Calculated properties

With vdW-DF2, we obtain for a VCr2Pt8(001) slab (Immm, No. 71) (17.3 Å film) a work function of 5.3 eV.

With v2-sregTM, we obtain for the point defect C_N (site 2 of 7) in Cr2Ti3Hf2N7 (R3m, No. 160) (14.3% C) a density of states within about 0.4 eV of the Fermi level of 0.342 states/eV per atom, a spin polarisation near the Fermi level of 2.55 %, a net spin moment of the cell of 4.671 μB and a largest spin moment on one atom of 2.410 μB.